DFT results

optB88-vdW//rev-vdW-DF2 predicts that the reaction CuCl* + SiH3* → Cu* + SiH3Cl* on Cu(111) (remark: the same calculation in rev-vdW-DF2 missed its lab check; the saddle is only one stage's, and another may be higher; DFT didn't follow the whole path) has an activation energy relative to the separately adsorbed reactants of 0.62 eV.

rev-vdW-DF2 predicts that the reaction Ir(MeCp)(chd)* + O* → Ir(cyclo[CH2CHCHCHCHCH])(MeCp)* + OH* on Ir(111) (chd: 1,3-cyclohexadiene) (remark: this method missed its lab check) has an activation energy relative to the separately adsorbed reactants of 1.29 eV.

RPBE//rev-vdW-DF2 gives the reaction TiCl4* + SiI3* → TiCl3* + SiClI3* on Si-terminated TiSi(210) (axes b < c < a) (remark: an adsorbate has partly split; close to its periodic image, so may depend on the cell's size; only an estimate, as no saddle converged) an activation energy relative to the separately adsorbed reactants of 1.60 eV.

r2SCAN+rVV10//rev-vdW-DF2 predicts that the reaction Rh(EtCp)(chd)* + O* → Rh(chd)* + cyclo[C(CH2CH3)(O)CHCHCHCH]* on Rh(111) (chd: 1,3-cyclohexadiene) (remark: the same calculation in rev-vdW-DF2 missed its lab check; the path may rise further; a lower path, on which other bonds change too, may exist; only an estimate, as no saddle converged; the slab's lower magnetic state isn't used) has an activation energy relative to the separately adsorbed reactants of 0.82 eV.